Calculated properties

optB86b-vdW run on parallel bilayer of Bi2SeTe2 in AbCaB AbCaB stacking, bottom-up stacking notation, uppercase anions (remark: not checked against measurements) finished: rigid-layer shear mode frequency = 8.9 1/cm, wavenumber of the rigid-layer breathing mode = 18.4 1/cm